| formula | case | theory | near-Fermi-level density of states (DOS, window half-width ≈ 0.2 eV) [states/eV per atom] |
|---|---|---|---|
| L12 TiIr3(111) surface | t_film = 8.9 Å | HSE06 | 0.715 |